Calculated properties

## NaPbTiBiO6 (F-43m)
r2SCAN results
V/N: 13.0 Å³ per atom

## copper cadmium oxide (Cu2CdO4) (I41/a)
MACE-MPA-0 (machine-learned potential) results
wavenumber of the lowest-lying optical phonon at the Brillouin zone centre (negative if imaginary): 105.1 1/cm

## hafnium tungsten sulfide (HfWS4) (C2/m)
r²SCAN+D3(BJ) results
formation energy from the elements: -1.19 eV/atom

## NiAg intermetallic (Pmma), spins alternating (100) planes
HSE06 results
density of states within about 0.4 eV of the Fermi energy: 0.254 states/eV per atom
largest single-site spin moment (m_max): 0.955 Bohr magnetons